| formula | symmetry | theory | net magnetic moment μ [μB/atom] |
|---|---|---|---|
| Tl$_{23}$AgMg$_{4}$Cl$_{32}$ | Cmmm | HSEsol | 0.0 |
| rock-salt calcium monotelluride | Fm$\bar{3}$m | r2SCAN+rVV10 | 0.0 |
| AuSi | Imma | r2SCAN | 0.0 |
| Hf$_{4}$N$_{5}$ | I4/m | r2SCAN | 0.0 |
| BaCrF5 | P212121 | r2SCAN+U | 0.0 |
| Sc$_{3}$BO$_{6}$ | Pnma | HSE06+D3 | 0.0 |
| diindium pentatelluride(I) | - | r2SCAN+rVV10 | 0.0 |
| Ca$_{6}$Pt$_{5}$ | C2/m | r2SCAN | 0.0 |